| Crystal | Case | Functional | Remark | Result |
|---|---|---|---|---|
| gas-phase dissociative ionization e⁻ + SnMeF → SnMe + F⁺ + 2 e⁻ | - | ωB97M-V//ωB97X-D3(BJ) | not checked against measurements | thermodynamic threshold energy at 0 K 22.51 eV |
| amorphous In-Ga oxide (In:Ga = 1:5) | Ga atom (bonded to 4 O; 2.43 Å from the defect) at an O vacancy holding two H (charge +2; as one H on metal and a hydroxyl; the missing O was bonded to 1 In and 3 Ga; nearest metals Ga at 1.9 Å, Ga at 2.2 Å, Ga at 2.3 Å, In at 2.5 Å and Ga at 3.6 Å) | LAK on r2SCAN geometries | such values missed their lab check; a learned potential made the glass | ⁷¹Ga quadrupolar coupling constant C_Q -20.4 MHz |